crystal & symmetry & theory & E$_f$ [eV atom⁻¹] \\
\hline
ordered ZrSe$_{0.5}$S$_{0.5}$ & Imma & PET-OMat-S (machine-learned potential) & -1.33 \\